crystal & space group & system & method & remark & result \\
\hline
TiAuZnGa & Pmmm & - & r²SCAN+rVV10 & - & DOS within ~0.2 eV of E$_F$ 0.498 states/eV per atom; average band velocity magnitude at E$_F$ 4.963 10⁵ m/s \\
CuHfSi$_2$ & No. 129 & (001) biaxial strain, ε$_∥$ = +2.4%, ε$_⊥$ = 0 & optB88-vdW & - & DOS within ~0.2 eV of E$_F$ 0.421 states/eV per atom \\
Y$_2$La$_2$Ge$_2$O & No. 139 & - & HSE06 & doubtful: the average over energy may be far from the value at the Fermi level itself, and can even change the other way & DOS within ~0.2 eV of E$_F$ 0.762 states/eV per atom \\
Cu$_3$Pt & No. 166 & - & SOGGA & - & DOS within ~0.2 eV of E$_F$ 0.337 states/eV per atom; average band velocity magnitude at E$_F$ 8.565 10⁵ m/s \\
CuNiYMg & No. 216 & - & PBEsol & - & DOS within ~0.2 eV of E$_F$ 0.662 states/eV per atom; average band velocity magnitude at E$_F$ 5.414 10⁵ m/s; VRH shear modulus G 28.70 GPa; E$_{Hill}$ 77.37 GPa; C$_{11}$ 122.5 GPa; C$_{12}$ 65.97 GPa \\
rock salt tin antimonide & - & - & HSE06 & - & DOS within ~0.2 eV of E$_F$ 0.361 states/eV per atom; average band velocity magnitude at E$_F$ 15.43 10⁵ m/s \\
CuMgBa$_2$ & No. 160 & same cell size and shape as Ba$_2$MgPd & r2SCAN & - & DOS within ~0.2 eV of E$_F$ 0.865 states/eV per atom; average band velocity magnitude at E$_F$ 3.655 10⁵ m/s; orientationally averaged unscreened plasma frequency 3.184 eV; intraband plasma energy for polarisation parallel to the basal plane 3.354 eV; free-carrier plasma energy in the c direction 2.812 eV; directionally averaged resistivity–mean free path product 22.12 10⁻¹⁶ Ω m² \\
GaHf$_2$Si$_3$ & No. 166 & same cell size and shape as Hf$_2$GaAl$_3$ & MS2 & - & DOS within ~0.2 eV of E$_F$ 0.566 states/eV per atom \\
GaTi$_2$N & No. 166 & - & HSE06 & - & DOS within ~0.2 eV of E$_F$ 0.294 states/eV per atom; average band velocity magnitude at E$_F$ 4.350 10⁵ m/s \\
tetragonal erbium disilicide & - & - & r2SCAN & doubtful: it relaxed to a cell whose proportions differ from the given one's by over 8% & DOS within ~0.2 eV of E$_F$ 1.681 states/eV per atom; spin polarization near the Fermi level -79.49 %; highest spin moment of any atom 2.502 μ_B \\
AlNbMn & No. 194 & - & r2SCAN & doubtful & DOS within ~0.2 eV of E$_F$ 0.549 states/eV per atom \\
ThSi2-type yttrium disilicide & - & (110) in-plane biaxial strain of +3% & r²SCAN+SOC & - & DOS within ~0.2 eV of E$_F$ 0.385 states/eV per atom; strain energy 17.64 meV per atom; average in-plane stress (σ$_{xx}$ + σ$_{yy}$)/2 (tensile > 0) 4.676 GPa \\